DFT-r2SCAN run on PtCa2O4 (space group Pbam, orthorhombic) finished: average electron effective mass = 1.02 m₀
mBEEF run on AuK2Br5 (space group C2/m, monoclinic) (remark: doubtful) finished: average electron effective mass = 0.36 m₀
HSE12s run on ordered CdS0.2Se0.6Te0.2 (space group R3m, rhombohedral) finished: average electron effective mass = 0.12 m₀
DFT-r2SCAN run on Y3AcCs4Te8 (space group C2/m, monoclinic) (remark: doubtful) finished: average electron effective mass = 0.50 m₀
DFT-PBEsol run on Cd2Mg2SSe3 (space group Cm) finished: average electron effective mass = 0.14 m₀
DFT-r2SCAN run on ordered Mg0.75Cd0.25TiN2 (space group P1, triclinic) finished: average electron effective mass = 1.23 m₀
HISS run on CdHg2Zn2Se5 (space group I-4m2) finished: average electron effective mass = 0.09 m₀
PBEsol+D3(BJ) run on K2SBrCl5 (space group I4mm) finished: average electron effective mass = 0.37 m₀
DFT-PBEsol run on BeMg3Ge4P8 (space group C2, monoclinic) finished: average electron effective mass = 0.29 m₀
DFT-PBEsol run on GaIn2ScO6 (space group R3, rhombohedral) finished: average electron effective mass = 0.27 m₀
DFT-HSE06 run on rhombohedral GaLaO3 (space group R-3c, rhombohedral) finished: average electron effective mass = 0.48 m₀
rev-vdW-DF2 run on PdTl2Cl6 (space group Fm-3m) finished: average electron effective mass = 0.69 m₀